Simulation summary

Calculations on a neutral Se vacancy (site 1 of 2) in Cd8S3Se3Te2 in Pm (32-atom cell, from the pure elements) with PBEsol yield an E_form of 2.7 eV.
Calculations on a neutral O vacancy (next to 1 U) in a sheet of UB2O6 (27-atom cell) with LDA+U (remark: doubtful) yield a total magnetic moment per cell of 2 Bohr magnetons.